{"formula": "Ga8 Rh3 Y3", "sg": "Immm", "case": "r2SCAN-relaxed structure, a < b < c", "xc": "r²SCAN", "ballistic conductance per unit area across the (111) plane [×10¹⁵ S/m²]": 0.381}
{"formula": "Pt2 Ta1", "sg": "Cmcm", "case": "r2SCAN-optimized geometry, lattice parameters a > b > c", "xc": "r2SCAN + SOC", "ballistic conductance per unit area across the (111) plane [×10¹⁵ S/m²]": 0.452}
{"formula": "marcasite-type cobalt diarsenide", "case": "geometry optimized at the r²SCAN level, axis convention c < a < b", "xc": "HSE", "ballistic conductance per unit area across the (111) plane [×10¹⁵ S/m²]": 0.409}
{"formula": "Pd3Pb2Te2", "sg": "Pmmn", "case": "r2SCAN structure, axes a < c < b", "xc": "r2SCAN + SOC", "ballistic conductance per unit area across the (001) plane [×10¹⁵ S/m²]": 0.158, "ballistic conductance per unit area across the (100) plane [×10¹⁵ S/m²]": 0.233, "ballistic conductance per unit area across the (010) plane [×10¹⁵ S/m²]": 0.232, "ballistic conductance per unit area across the (110) plane [×10¹⁵ S/m²]": 0.238, "ballistic conductance per unit area across the (101) plane [×10¹⁵ S/m²]": 0.205, "ballistic conductance per unit area across the (011) plane [×10¹⁵ S/m²]": 0.208}